Formula, Space group, System, Functional, Remark, Result
ordered RuGa0.5Al0.5, Fm-3m, using the Co2GaAl cell parameters, PBEsol, -, mean density of states in a window of roughly ±0.2 eV centred on EF 0.658 states/eV per atom; ⟨vF⟩ 5.967 10⁵ m/s; Drude plasma energy ħω_p averaged over directions 8.090 eV; ⟨ρλ⟩ (orientational average) 5.408 10⁻¹⁶ Ω m²
GaSb3STe5, R3m, at 2 GPa, r2SCAN+rVV10, -, mean density of states in a window of roughly ±0.2 eV centred on EF 0.123 states/eV per atom
ordered Ta0.5Nb0.5C, I41/amd, -, PBEsol, -, calculated electronic band gap 0.0 eV
ScTiCu4GaAl, P4/mmm, -, HISS, -, mean density of states in a window of roughly ±0.2 eV centred on EF 0.209 states/eV per atom
CuNCO, P21/m, -, r2SCAN+D3(BJ), -, volume per atom 13 Å^3/atom
AuPAs, P3m1, -, PBEsol, -, lowest zone-center optical phonon frequency (negative if imaginary) 127.7 cm-1
MnFeSi8, Cmmm, -, LDA, doubtful, magnetic moment 0.0 μB per atom
SiH3I, Pmn21, -, r2SCAN+D3(BJ), without LO-TO splitting, maximum zone-center phonon frequency (no LO-TO splitting) 2261 cm-1
Sn2TiS3Se3, P3m1, -, HSE06, -, calculated smallest direct gap 1.075 eV
SrBaSi, P42/mmc, -, r2SCAN, -, volume per atom 40 Å^3/atom
TiMo2CN2, I4mm, -, HSE06, doubtful: it includes the strain energy of another functional's geometry, E_form -0.6 eV/atom
NiPd3O4, Fmmm, -, PBEsol+DMFT, -, max. long-lived d moment (PM state) 1.796 Bohr magnetons; maximum instantaneous local moment of a d shell 1.872 Bohr magnetons